crystal, space group, theory, ΔH_mix relative to TiSi (Cmcm) and HfSi (Cmcm) [meV per atom]
HfTiSi₂, C2, RPA@r2SCAN, 22.68